MgHgSe2 (space group I-42d) by r²SCAN+rVV10 shifted to the HSE06 gap → n⊥c (λ = 589 nm) 2.83, real part of the refractive index for E ∥ c at 589 nm 2.79
Mg2Te2O7 (space group Cm) by r²SCAN shifted to the HSE06 gap → refractive index at 589 nm approximately along c* 1.84, refractive index along the b axis at 589 nm 1.90, index of refraction at 4° to the a-axis for a wavelength of 589 nm 1.98
HgAlSeBr (space group P3m1) by r²SCAN+rVV10 shifted to the HSE06 gap → n⊥c (λ = 589 nm) 2.58, real part of the refractive index for E ∥ c at 589 nm 2.42
Li4TmY3Te8 (space group R-3m) by r²SCAN+rVV10 shifted to the HSE06 gap → n⊥c (λ = 589 nm) 3.19, real part of the refractive index for E ∥ c at 589 nm 2.95